Calculated properties

1. monoclinic hafnium(IV) oxide, nearest-neighbor Sn_Hf–C_O pair, O site type: 4 × Hf at mean 2.20 Å, spin polarization 1 μB at q = -1 and 0 μB at q = -2: HSE06 (remark: one charge is never the lowest (negative U); the host also self-traps holes; such values missed their lab check) FWHM at 0 K of the luminescence from hole capture by a centre of charge -2 0.50 eV
2. Ru(CH2CHCHCH2)(PhEt) adsorbed on Ru(10-15) precovered with 11.8 H per nm², 1.69 nm² cell, PhEt: ethylbenzene: rev-vdW-DF2 (remark: an adsorbate's ring lies on the surface, and has nearly left its metal) shortest Ru(adsorbate)–Ru(surface) bond length 2.55 Å, nearest-neighbour C_ads–Ru_surf distance 2.18 Å, largest C-C bond length inside the adsorbate 1.53 Å, maximum Ru–C bond distance in the adsorbate 2.29 Å, r(Ru–H) within the adsorbate 2.01 Å
3. interstitial O in amorphous In-Ga oxide (In:Ga = 1:5), at a site where it rests at charge 0 as a peroxide ion, with O bonded to Ga at 1.86 Å, Ga at 2.35 Å, and O bonded to Ga at 2.04 Å, Ga at 2.19 Å, In at 2.32 Å, Fermi level at the conduction band minimum, against ½O2: HSE06 (remark: a learned potential made the glass; not checked against measurements, and a related check on crystals missed; one site in one model; includes a lasting rearrangement of the glass) formation energy in charge state 0 0.85 eV, formation energy in charge state -2 -1.89 eV
4. nitrogen substituting for oxygen near the interface of amorphous Al2O3 on amorphous InGaZn4O7, 2.2 Å from interface 1 on the amorphous InGaZn4O7 side: TASK (remark: one site in one model; shallow levels aren't counted; includes a wider rearrangement of the stack; a more oxidized form may be more stable) stable defect charge at EF − EV = 0, with EV that of a-InGaZn4O7 5 e, defect charge state with the Fermi level at the conduction band edge of amorphous InGaZn4O7 -1 e
5. low-cristobalite SiO2 (101) facet terminated by single silanols at 4.9/nm², C atom (in C9H17N2O3Ti; bonded to H and 2 C; C-C 1.34 to 1.47 Å) of the adsorbed product of the step O-Ti(C5H5)(NMe2)2* + O3 → O-Ti(NMe2)2(C5H5O3)* (earlier: TiCp(NMe2)3 binds at O-H and loses NMe2 as HNMe2), coverage 0.61 × 10¹⁴ cm⁻²: r2SCAN ΔSCF on r2SCAN+rVV10 geometries (remark: its lab check passed, but had no case like this; the product may have lower forms) BE(C 1s) relative to E_vac of the surface prior to adsorption (single-line experimental calibration) 290.40 eV
6. bare α-Al2O3 (0001) substrate, surface Al atom (bonded to 3 O, and to Br of the adsorbate; 0.2 Å above the adsorbate-free surface's top heavy atom) beside intact adsorbed Br2, coverage 0.73 × 10¹⁴ cm⁻²: HSE06 ΔSCF on r2SCAN+rVV10 geometries (remark: its lab check passed, but had no case like this; its calibration, in a metal, may not carry over) BE(Al 2p3/2) relative to E_vac of the surface prior to adsorption (single-line experimental calibration) 78.82 eV
7. GaAs(100)-(2×2), ending in As dimers with one H each, etch step *Ga + *AsH + HF(g) + HF(g) → *Ga-F + *AsH-H + HF(g) (HF splitting its H-F bond over Ga and AsH, with a second HF as the proton's relay), 1.28 nm² cell: transition-state theory on HSE06-D3(BJ)//r2SCAN+rVV10 (remark: not checked against measurements) log10 of the surface reaction rate constant in s⁻¹ at 25 °C, from the adsorbed state -6.9, log10 of the surface reaction rate constant in s⁻¹ at 250 °C, from the adsorbed state 1.2, log10 of the surface reaction rate constant in s⁻¹ at 600 °C, from the adsorbed state 5.6
8. zinc-blende InP (space group F-43m), Mg on In's site next to interstitial H, charge 0, C3v symmetry, local vibrational mode: the highest of 8, mainly a stretch of P-H: PBEsol at r2SCAN's lattice (remark: the cell may be too small) ω_harm (64-site cell, 1 k-point) 2370 1/cm